Calculated properties

| crystal | symmetry | system | functional | remark | result |
|---|---|---|---|---|---|
| amorphous Si3N4 with 4.3 NH2 and 4.3 NH per nm² | - | reaction HexSH → C6H13S* + H* (by S-H scission, opening one of the surface's Si-N bonds; HexSH = hexanethiol), 1.16 nm² cell, gas at 10 Pa | transition-state theory on ωB97M-V//r2SCAN+rVV10 | r2SCAN+rVV10 missed its lab check on sticking probabilities; its edge-sharing tetrahedra may be unusually reactive; one patch of a glass that a learned potential made; the product can fall back, so it assumes a further step that takes 1 s; the slab has a lower form; with estimated vibrations | log10 of the site-normalised net rate (s⁻¹) at 150 °C, parallel reactions not considered -5.6; log10 of the site-normalised net rate (s⁻¹) at 250 °C, parallel reactions not considered -7.4; log10 of the site-normalised net rate (s⁻¹) at 350 °C, parallel reactions not considered -8.7; log10 of the site-normalised net rate (s⁻¹) at 450 °C, parallel reactions not considered -9.6 |
| iron–tantalum neutral-atom pair in isolation | - | lowest electronic state found, the interaction energy over the bare nuclei's repulsion | scalar-relativistic r2SCAN | not checked against measurements | screening function at an interatomic distance of 0.3 Å 0.114; screening function at an interatomic distance of 0.35 Å 0.0882; screening function at an interatomic distance of 0.4 Å 0.0681; screening function at an interatomic distance of 0.45 Å 0.0531; screening function at an interatomic distance of 0.5 Å 0.0421; screening function at an interatomic distance of 0.6 Å 0.0271 |
| gas-phase dissociative ionization e⁻ + SiH2F(NsBu2) → SiHF(NsBu2)⁺ + H + 2 e⁻ | - | - | PBE0-D3(BJ)//ωB97X-D3(BJ) | not checked against measurements | Eth (thermochemical, 0 K) 9.94 eV |
| lone W adatom on 1.5% biaxially compressed Cu(100) | - | - | r2SCAN+rVV10 | functionals disagree on its spin | energy change on exchange with a surface atom -1.319 eV |
| B2 RuAl | Pm-3m | Hf on Ru's site | r2SCAN | not checked against measurements | relaxation volume 9.8 Å3; slope of the defect formation energy versus biaxial strain in the (001) plane (tensile positive) -145 meV/%; formation energy change per unit tensile strain under [100] uniaxial stress -50 meV/% |
| cubic LiPtGa₂ | Fm3̄m, #225 | - | r2SCAN | not checked against measurements | resistivity–mean free path product, constant-λ approximation 11.0 ×10⁻¹⁶ Ω m² |
| hydroxylated (1̄11)-oriented monoclinic HfO₂ surface with 2.3 × 10¹⁴ terminal and 2.3 × 10¹⁴ bridging OH per cm² | - | band of the O-H stretch of hydrogen-bonded OH bonded to two Hf (2 modes per cell) at the reacting site before the step O-H* + MoO2Cl2 → O-MoO2Cl* + HCl, 1.3 nm² cell | r2SCAN+rVV10 | - | average length of the bonds undergoing the stretching vibration 0.997 Å; longitudinal Cartesian force constant between the bonded atoms 34.0 eV/Å²; hydrogen-bonded H···O separation 1.73 Å |
| SiO₂ (amorphous, Si-CH₃ coverage 4.1 nm⁻²) | - | F atom (in BF2; bonded to B; one of 2 alike) of reacted BF3 (split into CH3BF2 (with CH3 from the slab, with no bond to the surface) and F (on Si)), coverage 0.69 per nm² | HSE06 ΔSCF on r2SCAN+rVV10 geometries | its lab check passed, but had no case like this; one small patch, and a learned potential made the glass; other products may be lower | F 1s BE (vs. E_vac of the adsorbate-free surface, one-point calibration to experiment) 691.86 eV |